Relaxed structures from a DFT study of the gas-phase ligand exchange Rh(C2H5)2Cl + Zn(C2H5)2 → Rh(C2H5)3 + Zn(C2H5)Cl

They can include metastable forms and fragments. Learned potentials proposed many of the starting structures.

A free molecule (4 C, 1 Cl, 10 H and 1 Rh atoms, singlet), relaxed in ωB97X-D3(BJ):
16
pbc="F F F"
Rh 0.358 0.575 -0.921
C -1.024 1.694 -0.081
H -1.201 2.632 -0.627
H -1.962 1.172 0.15
C 0.013 1.735 0.991
H 0.974 1.112 0.673
H -0.26 1.231 1.929
H 0.458 2.721 1.186
C -0.232 -1.126 -0.062
H -0.539 -0.93 0.98
H -1.105 -1.486 -0.626
C 0.929 -2.106 -0.136
H 1.223 -2.297 -1.179
H 0.644 -3.076 0.31
H 1.815 -1.745 0.413
Cl -0.09 -0.106 -2.999

A free molecule (6 C, 15 H and 1 Rh atoms, singlet), relaxed in ωB97X-D3(BJ):
22
pbc="F F F"
Rh 0.251 1.111 -0.303
C 1.107 0.595 1.403
H 1.227 -0.498 1.483
H 2.125 1.038 1.354
C 0.333 1.158 2.593
H 0.132 2.238 2.483
H 0.893 1.034 3.538
H -0.637 0.65 2.717
C 1.211 -0.201 -1.428
H 1.313 -1.174 -0.919
H 2.232 0.221 -1.546
C 0.531 -0.354 -2.787
H 1.151 -0.94 -3.488
H -0.438 -0.869 -2.695
H 0.345 0.623 -3.268
C -1.504 0.231 -0.12
H -2.057 0.858 0.612
H -1.993 0.375 -1.108
C -1.547 -1.235 0.289
H -2.585 -1.606 0.355
H -1.014 -1.868 -0.437
H -1.076 -1.389 1.272

The products' complex (8 C, 1 Cl, 20 H, 1 Rh and 1 Zn atoms, singlet), relaxed in ωB97X-D3(BJ):
31
pbc="F F F"
Rh -0.759 0.115 0.806
C 1.214 0.449 1.128
H 1.876 -0.358 0.791
H 1.692 1.416 0.887
C 0.807 0.382 2.588
H -0.278 0.036 2.716
H 1.359 -0.361 3.178
H 0.822 1.362 3.084
C -0.288 -1.832 0.417
H -1.201 -2.304 0.012
H 0.467 -1.874 -0.385
C 0.181 -2.626 1.633
H -0.525 -2.548 2.477
H 0.276 -3.7 1.39
H 1.168 -2.296 1.993
Cl -1.212 2.623 0.998
Zn 0.131 1.899 -0.701
C -1.685 0.081 -0.992
H -1.375 -0.719 -1.676
H -1.818 1.014 -1.567
C -2.903 -0.234 -0.146
H -2.651 -0.299 0.973
H -3.34 -1.222 -0.35
H -3.673 0.548 -0.173
C 1.23 2.221 -2.29
H 2.027 2.946 -2.052
H 0.616 2.698 -3.074
C 1.839 0.912 -2.813
H 1.061 0.177 -3.081
H 2.48 0.428 -2.057
H 2.461 1.066 -3.713

An intermediate (8 C, 1 Cl, 20 H, 1 Rh and 1 Zn atoms, singlet), relaxed in ωB97X-D3(BJ):
31
pbc="F F F"
Rh 0.269 -0.494 0.547
C -1.244 0.687 1.109
H -1.405 1.58 0.489
H -2.187 0.167 1.313
C -0.307 0.845 2.253
H 0.657 0.138 2.142
H -0.675 0.473 3.219
H 0.164 1.832 2.35
C -0.783 -2.018 1.402
H -1.09 -1.745 2.428
H -1.698 -2.171 0.809
C 0.064 -3.287 1.416
H 0.979 -3.165 2.02
H 0.365 -3.575 0.397
H -0.495 -4.138 1.846
Cl -0.359 -1.243 -1.582
Zn 0.359 1.112 -1.43
C -0.614 2.462 -2.472
H -0.095 2.613 -3.435
H -0.566 3.439 -1.958
C -2.077 2.068 -2.725
H -2.15 1.106 -3.258
H -2.637 1.944 -1.783
H -2.619 2.82 -3.326
C 2.111 0.629 -0.353
H 2.43 1.291 0.466
H 2.58 1.066 -1.259
C 2.65 -0.797 -0.198
H 2.033 -1.486 0.456
H 3.64 -0.837 0.285
H 2.701 -1.316 -1.165

An intermediate (8 C, 1 Cl, 20 H, 1 Rh and 1 Zn atoms, singlet), relaxed in ωB97X-D3(BJ):
31
pbc="F F F"
Rh -0.666 0.876 0.823
C -2.206 1.438 1.982
H -2.324 2.53 1.962
H -3.168 0.919 1.891
C -1.254 0.897 2.992
H -0.283 0.401 2.473
H -1.605 0.016 3.548
H -0.785 1.627 3.665
C -1.776 -0.798 0.582
H -2.108 -1.148 1.574
H -2.668 -0.551 -0.011
C -0.935 -1.863 -0.101
H -0.737 -1.62 -1.157
H -1.465 -2.833 -0.101
H 0.03 -2.023 0.41
Cl -1.225 1.52 -1.35
Zn 0.862 0.28 -1.257
C 1.467 -0.753 -2.816
H 1.829 -1.74 -2.475
H 2.35 -0.255 -3.256
C 0.383 -0.931 -3.887
H -0.506 -1.45 -3.49
H 0.028 0.04 -4.27
H 0.736 -1.517 -4.755
C 1.572 1.281 0.436
H 1.103 2.133 0.994
H 2.11 1.856 -0.351
C 2.605 0.568 1.315
H 2.131 0.063 2.171
H 3.373 1.253 1.714
H 3.131 -0.215 0.745

The products' complex (8 C, 1 Cl, 20 H, 1 Rh and 1 Zn atoms, singlet), relaxed in ωB97X-D3(BJ):
31
pbc="F F F"
Rh -0.832 0.647 -0.363
C -1.204 -1.346 -0.598
H -1.251 -1.535 -1.685
H -0.349 -1.927 -0.216
C -2.502 -1.826 0.045
H -3.369 -1.217 -0.266
H -2.458 -1.804 1.145
H -2.723 -2.869 -0.242
C 0.523 0.403 -1.846
H 0.858 -0.626 -2.022
H 1.389 1.082 -1.925
C -0.63 0.861 -2.717
H -1.583 1.065 -2.108
H -0.452 1.825 -3.212
H -0.966 0.106 -3.441
Cl -0.044 3.057 -0.034
Zn 1.447 1.373 0.361
C -0.523 0.281 1.606
H -0.417 -0.78 1.863
H 0.206 0.859 2.202
C -1.925 0.842 1.75
H -2.63 0.172 2.26
H -1.943 1.842 2.202
H -2.432 1 0.734
C 3.226 0.728 0.864
H 3.513 1.145 1.844
H 3.973 1.111 0.147
C 3.27 -0.808 0.906
H 3.011 -1.25 -0.071
H 4.267 -1.195 1.182
H 2.551 -1.217 1.636
